Simulation summary

crystal  symmetry  system  method  result
Si  Fd-3m  ordered alloy with Te on 1 of 16 Si sites, neutral Si15Te cell of symmetry F-43m, in shear on (111) along [11-2], other stresses relaxed  r2SCAN meta-GGA  change in volume when sheared to 38.5% strain -5.1 %; change in volume when sheared to 42% strain -6.1 %; change in volume when sheared to 45.5% strain -7.2 %
GaN  P63mc  ordered alloy with Fe on 1 of 8 Ga sites, wurtzite structure, neutral Ga7FeN8 cell of symmetry P3m1, in tension along [0001], other stresses relaxed  r2SCAN meta-GGA  volume strain εV in tension at ε = 13.9% 10.4 %; volume strain εV in tension at ε = 15% 11.6 %; volume strain εV in tension at ε = 15.6% 12.2 %; volume strain εV in tension at ε = 16.2% 13.0 %; volume strain εV in tension at ε = 17.5% 14.7 %